First-principles data

We ran LAK on r2SCAN geometries on an O atom (bonded to 2 Ga and 1 Zn; 2.77 Å from the defect) at interstitial H (charge +1; as a hydroxyl; nearest metals Ga at 2.4 Å, Zn at 2.5 Å, Ga at 2.7 Å, Ga at 2.8 Å and Zn at 2.8 Å) in amorphous GaZnO_x (Ga/Zn = 2/1) (remark: such values missed their lab check; a learned potential made the glass) and found that its ¹⁷O quadrupole coupling C_Q (eQV_zz/h) is 4.98 MHz. When an O atom (bonded to 1 In and 3 Zn; 3.90 Å from the defect) at an O vacancy holding one H (charge +1; as H on metal; the missing O was bonded to 1 In, 1 Ga and 1 Zn; nearest metals Ga at 1.8 Å, Zn at 2.1 Å, In at 2.4 Å, Zn at 3.0 Å and Ga at 3.5 Å) in amorphous InGaZnO4 is calculated with LAK on r2SCAN geometries (remark: such values missed their lab check; a learned potential made the glass; includes a lasting rearrangement of the glass), the ¹⁷O quadrupole coupling C_Q (eQV_zz/h) is 1.67 MHz. When an O atom (bonded to 3 In and 1 Ga; to 2 In and 1 Ga without the defect; 3.67 Å from the defect) at an O vacancy (charge +2; the missing O was bonded to 2 In and 1 Ga; nearest metals In at 2.1 Å, In at 2.2 Å, Ga at 2.2 Å, In at 3.2 Å and In at 3.9 Å) in amorphous indium gallium zinc oxide with an atomic ratio of In:Ga:Zn = 4:1:1 is calculated with HSE06 on r2SCAN geometries (remark: such values missed their lab check; a learned potential made the glass), the ¹⁷O quadrupole coupling C_Q (eQV_zz/h) is -2.81 MHz. When an O atom (bonded to 1 Ga and 2 Zn; 2.91 Å from the defect) at interstitial H (charge +1; as a hydroxyl; nearest metals Ga at 2.5 Å, Zn at 2.5 Å, Zn at 2.5 Å, Zn at 2.6 Å and Zn at 2.9 Å) in amorphous In-Ga-Zn oxide (In:Ga:Zn = 1:1:4) is calculated with HSE06 on r2SCAN geometries (remark: such values missed their lab check; a learned potential made the glass), the ¹⁷O quadrupole coupling C_Q (eQV_zz/h) is 4.95 MHz.